{"compound": "amorphous InGaZnO4 (a-InGaZnO4)", "system": "O atom (bonded to 1 In, 1 Ga and 3 Zn; 3.32 Å from the defect) at an O vacancy holding one H (charge -1; as H on metal; the missing O was bonded to 1 Ga and 3 Zn; nearest metals Zn at 1.8 Å, Zn at 1.9 Å, Zn at 2.0 Å, Ga at 3.0 Å and In at 3.3 Å)", "method": "DFT (r2SCAN)", "remark": "such values missed their lab check; a learned potential made the glass; it may ionize in a larger cell; metals trap two of the electrons, and in HSE06 such forms are almost never as stable as charge +1", "¹⁷O QCC (C_Q) [MHz]": 2.82, "EFG asymmetry parameter η": 0.77}